DFT results

## zinc blende gallium nitride
PBE0 results
theoretical energy gap: 3.8 eV
measured: band gap = 3.3 eV (cubic)

## Cu3Au-type HfRh₃, Hf-site Zr (Zr_Hf), 1 out of 8
r2SCAN results
DOS within ~0.4 eV of EF: 0.796 states/eV per atom

## CoTi(110) surface (Pm3̄m), 8.3 Å thin film
PBEsol results
remark: doubtful
magnetic moment: 0.0 μ_B/atom

## diamond cubic Si (Fd-3m), (001) surface, 9.5 Å film, hydrogen-capped
PBEsol results
surface energy referenced to the bulk and molecular H₂: 0.461 J m⁻²

## hafnon (hafnium silicate), (110) facet, 9.3 Å thin film
HSE06@PBE results
valence band maximum below the vacuum level: 9.2 eV

## MgZnI₄ (P2/m), isolated sheet, 2-layer
r2SCAN+rVV10 results
theoretical lowest direct bandgap: 2.701 eV

## 3R-LaCuO₂, Cu-site Zn (Zn_Cu), 25% Zn-doped
PBE results
lattice parameter a: 3.871 angstrom
c-axis length: 17.20 angstrom
⟨dNN⟩ (dopant site, 2-fold coordination): 1.874 angstrom
relative change in volume per atom: 1.200 %

## c-boron arsenide(110) surface, 10.2 Å thin film
PBE results
conduction band minimum below the vacuum level: 4.7 eV

## InGaBi2 (P-4m2), (001) surface, 4.7 Å film
PBE+D4 results
remark: doubtful: it includes the strain energy of another functional's geometry
surface energy σ: 0.4 J m⁻²

## Na₂SrCdSb₂ (Pmc2₁), neutral Sb monovacancy (V_Sb) (next to 2 Cd, 6 Na and 1 Sr), 24-atom host supercell
AM05 results
remark: doubtful
cell spin magnetic moment: 0.332 Bohr magnetons
largest local magnetic moment (spin contribution): 0.022 Bohr magnetons

## Ga₃AlN₂As₂ (Cmm2), neutral As-on-Ga antisite (As_Ga) (site 1 of 2), pure-element reservoirs, 32-atom supercell
PET-MAD-S 1.6 (machine-learned potential) results
E_form: 1.8 eV

## TiSnSe₄ (C2/m), isolated sheet, 2-layer
PBE+D3(BJ) results
work function Φ: 5.7 eV